| Crystal | Symmetry | Functional | Theoretical energy gap [eV] |
|---|---|---|---|
| AgCu2 | #63 | HSE06 | 0.00 |